1. neutral complex [Ti(C4H4O6)(OH)2(H2O)2] in water, distorted octahedral, singlet, ligand bound by 1 alcohol O and 1 carboxyl O, protonated at alcohol O and carboxyl O; ligand, in any protonation state: L-tartrate: ωB97M-V/SMD//B3LYP-D4 with no outer waters Wiberg bond order from Ti to the ligand's alcohol O 0.90, WBI(Ti–O_carboxyl) 0.42, lowest Ti–hydroxide bond order (Wiberg) 0.98, highest WBI among the Ti–OH bonds 0.99, minimum Ti–water Wiberg bond order 0.23, max Wiberg BO for Ti–aqua bonds 0.31